With rev-vdW-DF2//r2SCAN+rVV10, we obtain for the reaction Mo(C6H6)2 → C12H11Mo* + H* (by C-H scission) on clean W(110) (1.13 nm² of surface per supercell) (remark: r2SCAN+rVV10 missed its lab check on barriers; a structure isn't fully relaxed; crowded by its periodic images) an apparent barrier (transition state vs. separated reactants) of -3.19 eV. With r2SCAN+rVV10, we obtain for the reaction N-H* + MoO2Cl2 → N-MoO2Cl* + HCl at a full inhibitor layer of benzoic acid (bound by PhCOOH + NH2* → C7H5O2* + NH3; 4.3 per nm²) on amorphous Si3N4 with 4.3 NH2 and 4.3 NH per nm² (1.16 nm² cell) (remark: not checked against measurements; an unconfirmed saddle; its edge-sharing tetrahedra may be unusually reactive; one patch of a glass that a learned potential made; the slab has a lower form) an apparent barrier (transition state vs. separated reactants) of 1.89 eV and an activation energy E<sub>a</sub> referenced to the adsorbed state of 2.31 eV.